{"compound": "the Σ33 (118)[1-10] symmetric tilt grain boundary in bcc Nb", "method": "r2SCAN", "distance from the center of the largest interstitial hole to the nearest nucleus [Å]": 2.08}
{"compound": "water-solvated C2H5NO2", "system": "singlet, protonated at amine N; ligand, in any protonation state: glycinate", "method": "B3LYP-D4/C-PCM with 12 explicit outer waters", "⟨n_HB⟩ donated to outer-shell waters": 2.7, "average hydrogen-bond number ⟨N_HB⟩ (donor: outer waters, acceptor: solute)": 3.7}
{"compound": "bixbyite In2O3", "space_group": "Ia-3", "system": "H on O's site, charge +1, no free-carrier scattering", "method": "HSE06 (partly with r2SCAN force constants) + T-matrix and Boltzmann transport", "remark": "the same calculation in r2SCAN missed its lab check on dopants that give free carriers; the defect's scattering is probably a little low; rough, as an atom is too loosely held to be harmonic", "lattice heat conductivity for 1 × 10¹⁷ defects per cubic centimetre at 300 K [W/(m·K)]": 12.8, "lattice thermal conductivity at 300 K for a defect concentration of 1 × 10¹⁸ cm⁻³ [W/(m·K)]": 12.7, "phonon contribution to the thermal conductivity at 300 K with 1 × 10¹⁹ defects per cm³ [W/(m·K)]": 12.3, "κ_ph (T = 300 K, N_def = 1 × 10²⁰ cm⁻³) [W/(m·K)]": 9.92, "κ_ph (T = 300 K, n_def = 1 × 10²¹ cm⁻³) [W/(m·K)]": 5.49}
{"compound": "the gas-phase dissociative ionization e⁻ + Ir(EtCp)(CO)2 → Ir(CO)2⁺ + EtCp + 2 e⁻", "method": "PBE0-D3(BJ)//ωB97X-D3(BJ)", "remark": "not checked against measurements; a ground state's spin is unsure", "thermodynamic energy threshold E_thr at 0 K [eV]": 12.60}
{"compound": "a-InGaZnO4 model prepared by cooling at 270 K/ps", "system": "O atom (bonded to 1 In and 3 Zn at 1.97 to 2.11 Å), melt-quench model no. 6, without defects", "method": "LAK on r2SCAN geometries", "remark": "such values missed their lab check; a learned potential made the glass", "NQCC C_Q for ¹⁷O [MHz]": 1.55}
{"compound": "beta-silicon nitride", "system": "Mg_Si–Vac_N, charge +1, Cs symmetry, local vibrational mode: the highest of 2, mostly of atoms other than the defect's Mg", "method": "r2SCAN", "mode kinetic energy fraction on N at 1.91 Å from the defect Mg atom (higher value of 2 such neighbors)": 0.38, "fractional contribution to the mode's kinetic energy from the smaller contributor of 2 nitrogen atoms 1.91 Å from the defect's magnesium": 0.34}
{"compound": "BN", "space_group": "F-43m", "system": "vacancy of N next to interstitial H, charge 0, atom: N with 4 B at 1.52 to 1.56 Å, 2.1 Å from the defect", "method": "r2SCAN", "N Bader charge q (ground state) [e]": -2.20, "Bader charge difference Δq of N (defective minus pristine crystal) [e]": -0.01}
{"compound": "free pair of neutral zirconium and thallium atoms", "system": "lowest electronic state found, relative to the separated-atom limit", "method": "scalar-relativistic r2SCAN", "remark": "not checked against measurements; r2SCAN's free Zr atom has a configuration that isn't the lowest in CCSD(T); lacks spin-orbit coupling, which matters here", "interaction energy at a separation of 1.1 Å [eV]": 180.8, "interaction energy at a separation of 1.2 Å [eV]": 119.7, "interaction energy at a separation of 1.3 Å [eV]": 80.43, "interaction energy at a separation of 1.4 Å [eV]": 54.57, "interaction energy at a separation of 1.5 Å [eV]": 37.23, "interaction energy at a separation of 1.6 Å [eV]": 25.41}
{"compound": "gas-phase dissociation GeHMe⁺ → GeH⁺ + CH3", "method": "ωB97M-V//ωB97X-D3(BJ)", "remark": "not checked against measurements", "ΔE_diss(0 K) [eV]": 2.02}
{"compound": "Ru(EtCp)2 adsorbed on bare Ru(0001)", "system": "coverage 0.99 per nm², reacted: split into RuC14H16 (on Ru) and 2 × H (on Ru), 2 C-H bonds opened", "method": "vdW-DF2", "remark": "the same calculation in r2SCAN+rVV10 missed its lab check; other products may be lower", "energy change on reactive adsorption of the gas-phase molecule (negative if exothermic) [eV]": -0.74}
{"compound": "the reaction CH3C(CH2)NCCHN* → CH3C(CH)NCCHN* + H* on Co/Si-terminated CoSi(100)", "method": "r2SCAN+rVV10//rev-vdW-DF2", "remark": "the same calculation in rev-vdW-DF2 missed its lab check; the slab's lower magnetic state isn't used", "activation energy from the adsorbed reactant [eV]": 0.78}
{"compound": "wurtzite zinc oxide", "system": "Cu_Zn–N_O, charge 0, spin 1, about C1 symmetry, nucleus: O with 4 Zn at 1.96 to 1.99 Å, 3.72 Å from the atom with the most spin", "method": "HSE06", "smallest-magnitude principal value of the ¹⁷O hyperfine tensor [MHz]": -0.32, "¹⁷O principal hyperfine coupling constant (middle by magnitude) [MHz]": -0.35, "largest-magnitude principal value of the ¹⁷O hyperfine tensor [MHz]": -8.47, "core-polarization contribution to the ¹⁷O isotropic hyperfine coupling constant [MHz]": 2.16}
{"compound": "CO/Rh(111)", "method": "rev-vdW-DF2", "remark": "this method missed its lab check", "E_ads (negative if bound) [eV]": -2.10, "E_f [CH4(g)/H2O(g)/H2(g) reference] [eV]": 0.65}
{"compound": "added Mg atom in a-GeO2", "system": "charge state 0, averaged over the lowest-energy site in each cell", "method": "r2SCAN", "remark": "not checked against measurements; a learned potential made the glass", "dissolution energy relative to bulk Mg [eV]": -3.28, "solution energy relative to a free Mg atom [eV]": -4.99}
{"compound": "silanol-terminated SiO2 (α-cristobalite, (101) face) with 4.9 single ≡Si–OH sites per nm²", "system": "adsorbed product of the step O-H* + MoOCl4 → O-MoCl4(OH)*, surface concentration Γ = 0.61 nm⁻²", "method": "r2SCAN on r2SCAN+rVV10 geometries", "remark": "the product may have lower forms", "ΔE_vac (adsorbate-covered minus adsorbate-free surface) [eV]": 0.22}
{"compound": "gas-phase dissociative ionization e⁻ + Ge(NHMe)(NEtMe) → Ge(NHMe) + NEtMe⁺ (rearranged) + 2 e⁻", "method": "ωB97M-V//ωB97X-D3(BJ)", "remark": "not checked against measurements", "thermodynamic energy threshold E_thr at 0 K [eV]": 8.19}